Computed values

| formula | space group | case | method | theoretical widest band gap in the vicinity of the Fermi level [eV] | theoretical energy gap between occupied and unoccupied states [eV] | experiment |
|---|---|---|---|---|---|---|
| ordered In0.5Ga0.5P | R3m, no. 160 | Sn atom occupying an In lattice site (Sn(In)) (site 1 of 2), 1 in 8 | DFT-PBEsol | 0.654 | 0.000 | undoped In0.5Ga0.5P (alloy, F-43m): band gap 1.85 eV (direct) |
| Co2ZnS4 | I41/amd, no. 141 | P atom occupying a S lattice site (P(S)), 1 in 16 | hybrid DFT (HSE06) | 1.196 | 0.000 | - |
| ordered Bi2S0.5Se2.5 | - | Ga atom occupying a Bi lattice site (Ga(Bi)) (site 2 of 4) in a sheet, 1 in 8 | DFT-PBE | 1.080 | 1.080 | - |
| Zn2CdMgO4 | Pm, no. 6 | Cu atom occupying a Zn lattice site (Cu(Zn)) (site 1 of 2), 25% Cu | BLYP | 0.233 | 0.000 | - |